Computed values

PBEsol run on bare Si(001) slab with the (2×1) reconstruction, band of the Si-O stretch of OH bonded to Si (mixed with the motion of the slab's own bonds; bend of OH bonded to Si; one mode per cell) at the reacting site after the step H2O(g) → OH* + H* (at the two atoms of one dimer (bare Si and bare Si)), cell covering 2.4 square nanometres (remark: not checked against measurements; the product may have lower forms) finished: infrared intensity (per cell, field normal to the surface) = 1.1 km/mol
PBEsol run on (101) surface of α-cristobalite SiO2 with 4.9 Q³ silanols/nm², band of the Si-O stretch of OH bonded to Si (mixed with the motion of the slab's own bonds; the higher in wavenumber of 2 such; 2 modes per cell) at the reacting site before the step O-HfCl3* + glycol → O-HfCl2(OCH2CH2OH)* + HCl (earlier: HfCl4 binds at O-H and loses Cl as HCl), cell covering 1.6 square nanometres (remark: not checked against measurements) finished: infrared intensity (per cell, field normal to the surface) = 12 km/mol
PBEsol run on (0001)-oriented β-Si3N4 with 6.0 NH2 and 6.0 NH surface species per nm², band of the antisymmetric N-H stretch of hydrogen-bonded NH2 bonded to Hf and Si (mixed with the N-H stretch of weakly hydrogen-bonded NH2 bonded to Hf and Si; one mode per cell) at the reacting site after the step N-H* + HfI4 → N-HfI3* + HI, cell covering 1.5 square nanometres (remark: not checked against measurements; the product may have lower forms) finished: infrared intensity (per cell, field normal to the surface) = 28 km/mol
PBEsol run on amorphous InGaZnO4 with 6.9 OH/nm², band of the Ga-O stretch of OH bonded to Ga (one mode per cell) at the reacting site after the step O-H* + O-AlCl2* → (O)2AlCl* + HCl (earlier: AlCl3 monomer binds at O-H and loses Cl as HCl), cell covering 1.2 square nanometres (remark: not checked against measurements; one small patch, and a learned potential made the glass; other bonds also changed, which the equation doesn't show; the product may have lower forms; rough, from few k-points) finished: infrared intensity (per cell, summed over both in-plane directions) = 97 km/mol